1. NaZnSb, (100) thin film, ~11 Å thick, outermost Na replaced by In: r2SCAN meta-GGA density of states N(E) averaged over approximately E<sub>F</sub> ± 0.2 eV 0.219 states/eV per atom
2. FeB-type TiB (001) surface, d<sub>slab</sub> = 9.0 Å: DFT-LDA density of states N(E) averaged over approximately E<sub>F</sub> ± 0.2 eV 0.741 states/eV per atom
3. YZrPt<sub>2</sub> (Amm2, No. 38): DFT (PBEsol) density of states N(E) averaged over approximately E<sub>F</sub> ± 0.2 eV 0.667 states/eV per atom, mean Fermi speed 4.032 10⁵ m/s
4. ordered NbAs<sub>0.5</sub>P<sub>0.5</sub> (010) surface (Imm2, No. 44), d<sub>slab</sub> = 5.1 Å: DFT (PBE) density of states N(E) averaged over approximately E<sub>F</sub> ± 0.2 eV 0.873 states/eV per atom
5. MgAu, (110) thin film, ~9 Å thick, outermost Mg replaced by Y: DFT (PBEsol) density of states N(E) averaged over approximately E<sub>F</sub> ± 0.2 eV 0.559 states/eV per atom
6. WTiN<sub>2</sub> (P-3m1, No. 164): RPBE density of states N(E) averaged over approximately E<sub>F</sub> ± 0.2 eV 0.224 states/eV per atom, mean Fermi speed 4.091 10⁵ m/s
7. hcp Sr (10-10) surface, d<sub>slab</sub> = 7.2 Å: optB86b-vdW (remark: doubtful) density of states N(E) averaged over approximately E<sub>F</sub> ± 0.2 eV 1.377 states/eV per atom
8. Au, (111) thin film, ~12 Å thick, outermost Au replaced by Ni: BLYP density of states N(E) averaged over approximately E<sub>F</sub> ± 0.2 eV 1.670 states/eV per atom, DOS spin polarization near E<sub>F</sub> -78.26 %, max. atomic spin moment m<sub>s</sub> 0.554 μB
9. Ta<sub>2</sub>Te (P4/nmm, No. 129), nanosheet, 2L: DFT-LDA density of states N(E) averaged over approximately E<sub>F</sub> ± 0.2 eV 0.722 states/eV per atom
10. AlB<sub>2</sub>N<sub>2</sub>P (100) surface (Imm2, No. 44), d<sub>slab</sub> = 4.0 Å: PBE+D3 density of states N(E) averaged over approximately E<sub>F</sub> ± 0.2 eV 0.218 states/eV per atom
11. Ti2InN3 (P-3m1): DFT (PBEsol) density of states N(E) averaged over approximately E<sub>F</sub> ± 0.2 eV 0.300 states/eV per atom, G<sub>H</sub> 139.7 GPa, Young's modulus (Voigt–Reuss–Hill average) 352.4 GPa, C11 448.3 GPa, C12 153.6 GPa, C13 146.8 GPa
12. ZrFePdSi<sub>2</sub> (100) surface (I-4m2, No. 119), d<sub>slab</sub> = 5.8 Å: DFT (PBE) (remark: doubtful) density of states N(E) averaged over approximately E<sub>F</sub> ± 0.2 eV 0.909 states/eV per atom
13. CoCuAl2, (110) film, about 10 Å thick, with Sn for the outermost Al: r2SCAN meta-GGA density of states N(E) averaged over approximately E<sub>F</sub> ± 0.2 eV 0.525 states/eV per atom
14. ordered TiSi<sub>0.5</sub>Ge<sub>0.5</sub> (100) surface (Pmn2<sub>1</sub>, No. 31), d<sub>slab</sub> = 7.3 Å: DFT (PBEsol) density of states N(E) averaged over approximately E<sub>F</sub> ± 0.2 eV 0.722 states/eV per atom
15. HfZr<sub>2</sub>N<sub>3</sub> (110) surface (I4/mmm, No. 139), d<sub>slab</sub> = 4.6 Å: DFT-LDA density of states N(E) averaged over approximately E<sub>F</sub> ± 0.2 eV 0.406 states/eV per atom
16. ZnSiPAs (11-20) surface (R3m, No. 160), d<sub>slab</sub> = 9.7 Å: DFT (PBE) density of states N(E) averaged over approximately E<sub>F</sub> ± 0.2 eV 0.242 states/eV per atom
17. RuCoNiGe<sub>6</sub> (11-20) surface (P3m1, No. 156), d<sub>slab</sub> = 8.1 Å: DFT (PBE) density of states N(E) averaged over approximately E<sub>F</sub> ± 0.2 eV 0.631 states/eV per atom
18. HfSn, (11-20) thin film, ~8 Å thick, outermost Hf replaced by Rh: DFT (PBE) density of states N(E) averaged over approximately E<sub>F</sub> ± 0.2 eV 0.587 states/eV per atom
19. Li (110) surface (Im-3m, No. 229), d<sub>slab</sub> = 7.3 Å: r2SCAN meta-GGA density of states N(E) averaged over approximately E<sub>F</sub> ± 0.2 eV 0.483 states/eV per atom
20. 4H-Cu (0001) surface, d<sub>slab</sub> = 14.5 Å: DFT (PBEsol) density of states N(E) averaged over approximately E<sub>F</sub> ± 0.2 eV 0.329 states/eV per atom
21. NbReSi4 (C2/m): DFT (PBE) density of states N(E) averaged over approximately E<sub>F</sub> ± 0.2 eV 0.194 states/eV per atom
22. Au<sub>2</sub>Al, (001) thin film, ~9 Å thick, outermost Au replaced by Ga: revPBE density of states N(E) averaged over approximately E<sub>F</sub> ± 0.2 eV 0.334 states/eV per atom
23. Au<sub>2</sub>CuSn<sub>3</sub> (10-10) surface (P-3m1, No. 164), d<sub>slab</sub> = 11.1 Å: vdW-DF-cx density of states N(E) averaged over approximately E<sub>F</sub> ± 0.2 eV 0.462 states/eV per atom
24. PdTe<sub>2</sub>, (10-10) thin film, thickness ≈ 10 Å: LDA (VWN) (remark: doubtful) density of states N(E) averaged over approximately E<sub>F</sub> ± 0.2 eV 0.286 states/eV per atom